With HSE06 hybrid DFT, we obtain for CaAgAuGeS₂Se₂ (space group C2) an average distance d_avg from Ag to the 2 nearest atoms of 2.531 Å.
Calculations on Ag₄Cu (space group C2/c) with DFT-LDA (remark: doubtful: it includes the strain energy of another functional's geometry) yield a formation energy per atom of 0.10 eV per atom.
Calculations on Nb₅Ru₃ (space group Cmmm) with MS-PBEl yield an average DOS within approximately ±0.4 eV of the Fermi level of 0.773 states/eV per atom.
Calculations on a neutral Pt vacancy (site 1 of 2) in Pt2Ni2Cu2Al9 (space group P3m1) (45-atom cell) with r2SCAN meta-GGA yield an average DOS within approximately ±0.4 eV of the Fermi level of 0.208 states/eV per atom.